DFT results

At the Stillinger-Weber (force field) level, CdZn7Te8 (space group R3m) shows an incompressibility of 50 GPa.

At the hybrid DFT (HSE06) level, Nb2TaC2 (space group C2/c) shows an incompressibility of 257 GPa.

According to MACE-MPA-0 (machine-learned potential), KBa2BiO5 (space group Immm) has an incompressibility of 65 GPa.

According to DFT (r2SCAN), GeSi4C4Sn (space group I-4) has an incompressibility of 166 GPa.

According to DFT (r2SCAN), TaPt2 (space group Fd-3m) (in the unit cell of TaCo2) has an incompressibility of 786 GPa.

At the MACE-MPA-0 (machine-learned potential) level, TiZnSn (space group P63/mmc) (on the lattice of TiZnAl) shows an incompressibility of 190 GPa.

According to DFT-PBEsol, In2GaAl2P5 (space group I-4m2) has an incompressibility of 78 GPa.

According to DFT-PBEsol, Sn4CGe3 (space group P3m1) has an incompressibility of 59 GPa.